NdHg (100) (Pm-3m)/CdSiAs2 (101) (I-42d) by r2SCAN+rVV10 (remark: this method failed a lab check: work of separation) → work per unit area to separate the interface into two free surfaces 2.30 J/m2